1. ordered Ge₀.₅Si₂.₅N₄ (Pm, no. 6), anion: N: r²SCAN hydrolysis energy (forming NH₃) -1.23 eV per H₂O
2. KHf₄Nb₂N₉ (C2, no. 5), anion: N: r²SCAN hydrolysis energy (forming NH₃) -1.59 eV per H₂O
3. HfTi₂N₃ (Immm, no. 71), anion: N: r²SCAN hydrolysis energy (forming NH₃) -1.79 eV per H₂O